Compound; System; Theory; Remark; Integrated IR absorption intensity per cell, polarised along the surface normal [km/mol]
OH-terminated α-cristobalite SiO₂(101) with 4.9 single Si-OH groups per nm²; band of the symmetric Ru-C stretch of CH bonded to two C and Ru (one mode per cell) at the reacting site before the step O-Ru(C5H5)* + HCOOH → O-Ru(O2CH)* + CpH (earlier: RuCp2 binds at O-H and loses Cp as CpH), cell area 1.6 nm²; GGA-PBEsol; "not checked against measurements; less sure, as it couples to atoms that were held"; 7.0